First-principles data

NiCu$_3$ in #65, external pressure of 3 GPa; DFT (r2SCAN); density of states within about 0.2 eV of the Fermi level 0.475 states/eV per atom; mean Fermi velocity 5.854 10⁵ m/s
CuBr$_2$ in #123; DFT (LDA) (remark: doubtful); density of states within about 0.2 eV of the Fermi level 0.615 states/eV per atom
PbCaW$_2$S$_6$ in #123; DFT (LDA) (remark: doubtful); density of states within about 0.2 eV of the Fermi level 0.378 states/eV per atom
WMoN$_2$ in #164; LAK; density of states within about 0.2 eV of the Fermi level 0.429 states/eV per atom; mean Fermi velocity 7.503 10⁵ m/s
TiNbCu$_4$ in #216, under biaxial strain of +1% in the (001) plane; DFT (LDA); density of states within about 0.2 eV of the Fermi level 1.671 states/eV per atom; energy relative to the unstrained cell 1.753 meV/atom; mean in-plane stress, positive in tension 2.278 GPa
La$_2$FeNiGa$_4$ in #38, under biaxial strain of +2.4% in the (001) plane; vdW-DF-C09; density of states within about 0.2 eV of the Fermi level 0.763 states/eV per atom; spin polarisation near the Fermi level -6.04 %; largest spin moment on one atom 2.049 μB
WMoGeSi$_3$ in #38, uniaxial strain ε = +3% along [100]; DFT (r2SCAN) (remark: doubtful); density of states within about 0.2 eV of the Fermi level 0.082 states/eV per atom
In3NSb2 in Immm; DFT (LDA); density of states within about 0.2 eV of the Fermi level 0.329 states/eV per atom
WO2 in Fm-3m; PBE+D3(BJ); density of states within about 0.2 eV of the Fermi level 1.516 states/eV per atom; mean Fermi velocity 2.025 10⁵ m/s; shear modulus (Hill average) 47.08 GPa; Young's modulus (Hill average) 134.4 GPa; energy relative to the P63/mmc structure 496.3 meV/atom
NbW$_3$CrN$_5$ in #156; DFT (r2SCAN); density of states within about 0.2 eV of the Fermi level 0.481 states/eV per atom; spin polarisation near the Fermi level 16.97 %
VTa$_3$Si$_4$ in #25; DFT (PBEsol); density of states within about 0.2 eV of the Fermi level 0.419 states/eV per atom
AlSbP$_2$Br$_2$ in #10, keeping the AlSbP$_2$Cl$_2$ lattice; DFT (PBEsol) (remark: doubtful); density of states within about 0.2 eV of the Fermi level 0.224 states/eV per atom